Formula & Symmetry & Case & Method & Result & measured \\
\hline
orthorhombic MgSe (magnesium selenide) & #62 & - & DFT (r2SCAN) & density 3.19 g/cm³; cohesive energy 3.53 eV/atom & MgSe (phase not stated): cohesive energy = 3.43 eV per atom (heats of formation); MgSe (rock salt, Fm-3m): density = 4.2 g/cm³ \\
orthorhombic Sr3TaO5 & #71 & - & DFT (r2SCAN) & density 6.17 g/cm³; energy above competing phases 127 meV/atom; cohesive energy 6.05 eV/atom; states at Fermi level 0.21 per eV per atom & - \\
CaFe2O4 & P21 & - & r2SCAN+U & density 3.67 g/cm³; energy above competing phases 54 meV/atom & CaFe2O4 (Pnma): density = 4.81 g/cm³ \\
monoclinic CuSb3 & #12 & treated as non-magnetic & r2SCAN+rVV10 & density 6.96 g/cm³; cohesive energy 3.10 eV/atom; states at Fermi level 0.263 per eV per atom & - \\
orthorhombic Nb2O3 (diniobium trioxide) & #60 & - & DFT (r2SCAN) & density 7.04 g/cm³; cohesive energy 6.84 eV/atom; states at Fermi level 0.203 per eV per atom & - \\
tetragonal ZnSiP2 (zinc silicon diphosphide) & #115 & - & LAK & density 3.33 g/cm³ & ZnSiP2 (I-42d): density = 3.39 g/cm³ (X-ray) \\
tetragonal Th4NiC2N2 & #139 & - & DFT (r2SCAN) & density 11.02 g/cm³; energy above competing phases -16 meV/atom; cohesive energy 6.95 eV/atom; states at Fermi level 0.25 per eV per atom & - \\
monoclinic ZrGe7 & #13 & - & DFT (r2SCAN) & density 5.80 g/cm³; energy above competing phases 68 meV/atom; cohesive energy 4.27 eV/atom; states at Fermi level 0.13 per eV per atom & - \\
tetragonal MnSi (manganese silicide) & #123 & - & DFT (r2SCAN) & density 5.84 g/cm³; cohesive energy 4.15 eV/atom; states at Fermi level 0.285 per eV per atom & MnSi (P213): density = 5.9 g/cm³ (288 K) \\
hexagonal YF3 (yttrium(III) fluoride) & #176 & treated as non-magnetic & r2SCAN+rVV10 & density 4.61 g/cm³; cohesive energy 6.26 eV/atom & YF3 (Pnma): cohesive energy = 6.14 eV per atom (heats of formation); YF3 (orthorhombic YF3 type, Pnma): density = 5.069 g/cm³ (X-ray density, X-ray diffraction) \\
MgSiTeO5 & Cmcm & - & r2SCAN+rVV10 & density 4.17 g/cm³; energy above competing phases 218 meV/atom; cohesive energy 5.09 eV/atom & - \\
monoclinic La2NiSnS6 & #14 & - & r2SCAN+rVV10 & density 5.23 g/cm³; energy above competing phases 45 meV/atom; cohesive energy 5.04 eV/atom & - \\